DFT results

[HSE06] O-vacancy–H complex near the interface of HfO₂ on SiO₂ on Si(001) (model 2), 1.0 Å into the amorphous SiO2 from interface 1, the upper (001) face of Si against SiO2 (remark: one site in one model; not checked against measurements): binding energy (positive if bound) relative to interstitial H 2.7 Å into the amorphous SiO2 (Fermi level at the VBM of Si) = -0.27 eV, binding energy (positive if bound) relative to interstitial H 2.7 Å into the amorphous SiO2 (Fermi level at mid-gap of Si) = -0.15 eV, binding energy (positive if bound) relative to interstitial H 2.7 Å into the amorphous SiO2 (Fermi level at the CBM of Si) = -0.41 eV